Calculated properties

Calculations on InYScAl (F-43m) with rSCAN yield a volume per atom of 22.9 Å³ per atom.

Calculations on HfZrSn₂Se₈ (I-4m2) with MACE-MPA-0 (machine-learned potential) yield a volume per atom of 28.4 Å³ per atom.

Calculations on TaNbPt₂ (C2/m) (under biaxial strain of +2.4% in the (001) plane) with r2SCAN yield a volume per atom of 16.7 Å³ per atom.

Calculations on L12 FePd3 (Pm-3m) (+3% biaxial strain in the (110) plane) with SevenNet-l3i5 (machine-learned potential) yield a volume per atom of 15.3 Å³ per atom.

With WC, we obtain for La3YO (Pm-3m) a volume per atom of 26.5 Å³ per atom.

Calculations on TaMn4Pt (F-43m) with PET-OMat-S (machine-learned potential) yield a volume per atom of 12.8 Å³ per atom.

With r2SCAN, we obtain for Zr₅Mo₂ (I4/mmm) a volume per atom of 20.6 Å³ per atom.

Calculations on V₂Mo (Fmmm) with SOGGA yield a volume per atom of 13.7 Å³ per atom.

With PBEsol, we obtain for HfTe (Pnma) a volume per atom of 23.1 Å³ per atom.

Calculations on Sr₆SnPbNF (F-43m) with HSE06 yield a volume per atom of 28.7 Å³ per atom.

Calculations on In₄NAs₂Sb (I-42m) (at 0.5 gigapascals) with PBEsol yield a volume per atom of 25.3 Å³ per atom.

With MS-PBEl, we obtain for CsLiCdO2 (P3m1) a volume per atom of 17.8 Å³ per atom.